Calculated properties

We ran r²SCAN+rVV10 on the reaction MoO2(acac)2 → C10H13MoO6* + H* (by C-H scission; MoO2(acac)2 = bis(acetylacetonato)dioxomolybdenum) at a full inhibitor layer of bis(dimethylamino)dimethylsilane (bound by SiMe2(NMe2)2 → SiC6H17N2* + ½ H2; 2.0 per nm²) on bare Mo(110) surface (1.54 nm² periodic slab model) (remark: the inhibitors move aside, over an unknown barrier) and found that its d(C–H) of the reacting pair at the TS is 1.54 angstrom, its d(H–Mo) of the reacting pair at the TS is 1.89 angstrom and its d(C–Mo) of the reacting pair at the TS is 2.63 angstrom.